DFT results

When CsK2Au5 in P6_3/mmc is calculated with r2SCAN, the mass per unit volume is 9.43 g/cc, the energy above the convex hull of competing phases is 44 meV/atom, the cohesive energy is 2.74 eV per atom and the N(EF) is 0.36 per eV per atom.
When Co3H2 in I4/mmm is calculated with PBE, the mass per unit volume is 7.81 g/cc, the energy above the convex hull of competing phases is 120 meV/atom, the cohesive energy is 3.80 eV per atom and the N(EF) is 0.68 per eV per atom.
We ran r2SCAN on hexagonal MnFeP and found that its mass per unit volume is 6.83 g/cc, its cohesive energy is 4.30 eV per atom and its N(EF) is 0.262 per eV per atom.
When LaMnGe in P4/nmm is calculated with PBE, the mass per unit volume is 6.64 g/cc, the energy above the convex hull of competing phases is 82 meV/atom, the cohesive energy is 4.45 eV per atom and the N(EF) is 0.47 per eV per atom.
When Ba3Pd8Ge8 in C2 (no spin) is calculated with r2SCAN, the mass per unit volume is 8.20 g/cc, the cohesive energy is 4.20 eV per atom and the N(EF) is 0.418 per eV per atom.
When alpha-BiB3O6 in C2 is calculated with r²SCAN+D4, the mass per unit volume is 5.10 g/cc and the energy above the convex hull of competing phases is 27 meV/atom. In the lab, BiB3O6 (C2) shows a density of 4.9 g/cm³.
We ran r2SCAN on Mn5C2 in C2/c and found that its mass per unit volume is 6.85 g/cc, its energy above the convex hull of competing phases is 78 meV/atom, its cohesive energy is 4.48 eV per atom and its N(EF) is 0.37 per eV per atom. Experimentally, it has a density of 7.36 g/cm³ (X-ray).
When BaPbBiSb in Pmmm is calculated with optB86b-vdW, the mass per unit volume is 8.66 g/cc, the energy above the convex hull of competing phases is 58 meV/atom and the N(EF) is 0.62 per eV per atom.